Calculated properties

antimony trisulfide, sheet, +1.6% uniaxial strain along the shortest lattice vector by r2SCAN → transverse strain in the plane -0.969 %
MoTaS2Se2, sheet, +2% uniaxial strain along the shortest lattice vector by r2SCAN → transverse strain in the plane -0.544 %